First-principles data

formula & symmetry & case & method & remark & result & observed \\
\hline
(010) PdCs2Te2 surface & Immm & - & r2SCAN+rVV10 & - & surface energy γ 0.45 J/m2 & - \\
(11-20) NiAs-type IrSb surface & - & - & r²SCAN & - & electron work function 4.97 eV & - \\
SnCdF6 & Pn-3 & - & r2SCAN+rVV10 & - & modulus of elasticity in shear 15 GPa; modulus of elasticity in tension 37 GPa & - \\
MoTa3S8 & Pm & - & r2SCAN+rVV10 & the magnetic order is undecided & largest site-resolved magnetic moment 0.23 μ_B; μ_0M_s 0.04 T; magnitude of the spin polarization at the Fermi level 25 %; min(E_non-FM) − EFM 0.0 meV per magnetic atom & - \\
Bi5Ir2O12 & C2/m & - & r²SCAN & - & largest site-resolved magnetic moment 0.25 μ_B; μ_0M_s 0.00 T; magnitude of the spin polarization at the Fermi level 0.00 %; min(E_non-FM) − EFM -6 meV per magnetic atom & - \\
Sr2BaO3 & P-3m1 & Sr-site Ag & the study of a defect in HSE06 (with r2SCAN's lattice and size correction) & - & HSE06 donor ionization energy 3.27 eV; defect acceptor ionization energy EA − EV calculated with HSE06 1.03 eV & - \\
Na4B3H12Br & I-42m & - & r2SCAN+rVV10 & - & volume 10.4 Å^3/atom & - \\
BiSb3Te6 & R3m & - & r2SCAN+rVV10 & - & E_f -0.17 eV per atom & - \\
BaPd5 & P6/mmm & (21-31) surface & r²SCAN & - & surface energy γ 1.29 J/m2 & - \\
TaHfC2 & R-3m & - & r²SCAN & - & volume 11.7 Å^3/atom & - \\
AlAu2Ir2Ti2 & Immm & - & r²SCAN & - & ρ_calc 13.94 g/cc; energy relative to competing phases 101 meV atom⁻¹; cohesive energy 5.59 eV per atom; electronic density of states at the Fermi level N(EF) 0.46 per eV per atom & - \\
Ni3Co & Cmmm & - & r²SCAN & - & ρ_calc 9.22 g/cc; energy relative to competing phases 19 meV atom⁻¹; cohesive energy 4.67 eV per atom; electronic density of states at the Fermi level N(EF) 0.98 per eV per atom & - \\
Ca3N4 & P-1 & no spin & r²SCAN & - & ρ_calc 2.75 g/cc; cohesive energy 4.38 eV per atom; electronic density of states at the Fermi level N(EF) 0.317 per eV per atom & - \\
SrMnO4 & P21/c & - & r²SCAN & - & ρ_calc 4.02 g/cc; energy relative to competing phases 21 meV atom⁻¹; cohesive energy 4.91 eV per atom & - \\
W2In2N3 & P-6m2 & - & r2SCAN+rVV10 & - & E_f -0.42 eV per atom & - \\
W7PaInCa23O48 & P-1 & - & r2SCANh & - & total magnetic moment per atom 0.00 μB per atom & - \\
(10-10) La3CSb surface & P63/mmc & - & r²SCAN & - & surface energy γ 0.54 J/m2 & - \\
B2 CoAl & Pm-3m & - & r2SCAN, from the Fermi surface & - & average Drude plasma frequency 4.24 eV & - \\
Mg5RhPd5Pb & Pmmm & - & r²SCAN & - & bulk elastic modulus 107 GPa & - \\
AlY3N & Pm-3m & - & r²SCAN & - & total magnetic moment per atom 0.00 μB per atom & - \\
CdCaSrF6 & P-6 & - & r²SCAN & - & total magnetic moment per atom 0.00 μB per atom & - \\
(201) W4Te11SeO48 surface & P-1 & - & r²SCAN & may be polar & surface energy γ 1.18 J/m2 & - \\
AuNb2TaC2S & R3m & - & r2SCAN, at 300 K with vibrations & - & equilibrium volume at 300 K (r2SCAN + phonons) 14.27 Å^3/atom & - \\
rutile SnO2 & P42/mnm & - & HSE06 & - & calculated band gap 2.93 eV & band gap = 3.5 eV (approximate) \\
La3PaO7 & Cmcm & - & r2SCAN+rVV10 & - & bulk elastic modulus 140 GPa & - \\
luzonite-type In0.25Ga0.75As & - & - & r²SCAN & - & total magnetic moment per atom 0.00 μB per atom & - \\
Ba2SeF2 & I4/mmm & - & r2SCAN+rVV10 & - & modulus of elasticity in shear 22 GPa; modulus of elasticity in tension 58 GPa & - \\
SOD-ZnO & - & - & the study of doping limits (r2SCAN, against HSE06's band edges) & - & p-type doping limit above the VBM 0.00 eV; n-type doping limit below the conduction band minimum -1.66 eV & - \\
Ni4MgSc & F-43m & - & r²SCAN & - & ρ_calc 6.45 g/cc; energy relative to competing phases -33 meV atom⁻¹; cohesive energy 4.44 eV per atom; electronic density of states at the Fermi level N(EF) 0.65 per eV per atom & - \\
(101) PtLa2Sb2 surface & I-42d & - & r2SCAN+rVV10 & - & surface energy γ 1.00 J/m2 & - \\
Nb9As2S10 & P-62m & - & B3LYP & - & total magnetic moment per atom 0.04 μB per atom & - \\
BiLu2O2 & I4/mmm & - & a learned potential, at 300 K with vibrations, on a structure that the potential relaxed and DFT didn't & - & finite-temperature volume V at 300 K (MLIP, vibrations included) 18.86 Å^3/atom & - \\